First-principles data

Q: What does r²SCAN+D3(BJ)-ATM give for Ga5InP6 in Pm, no. 6?
A: The computed maximum bandgap in the neighbourhood of the Fermi energy is 1.768 eV and the computed occupied-unoccupied gap is 1.768 eV.

Task: estimate the PBEsol result for a neutral P monovacancy (VP) in Ca3AsP2 in P-62m, no. 189 (calculated in a cell of 36 atoms).
Answer: computed maximum bandgap in the neighbourhood of the Fermi energy 0.200 eV and computed occupied-unoccupied gap 0.000 eV